Simulation summary

Task: estimate the r²SCAN result for tetragonal Zr2GeN4 (P-4m2, #115).
Answer: cell volume per atom 12 A^3/atom